- L10 VIr (P4/mmm): DFT-HSE06 computed band gap 0.00 eV
- YAu$_2$Si$_2$ (I4/mmm, No. 139), in the unit cell of YFe$_2$Si$_2$: vdW-DF3-opt2 lowest optical phonon at the zone centre (negative if imaginary) 99.91 cm⁻¹
- Ba$_2$Br$_5$ (Ibam, No. 72), (001)-plane biaxial strain: -0.75%: HSE12s computed band gap 0.00 eV
- K$_2$LiOCl (P4/mmm, No. 123): DFT-PBEsol (remark: without LO-TO splitting) top optical phonon 693 cm⁻¹